DFT results

Crystal  Symmetry  Functional  Crystallographic density D<sub>x</sub> [g/cm³]  Formation energy ΔE<sub>cp</sub> relative to the most competing phases [meV/atom]  Cohesive energy (E<sub>coh</sub>) [eV atom⁻¹]  DOS at the Fermi level [per eV per atom]
TaHf<sub>2</sub>Sc<sub>7</sub>N<sub>10</sub>  P2/m  r2SCAN meta-GGA  7.34  32  6.93  0.19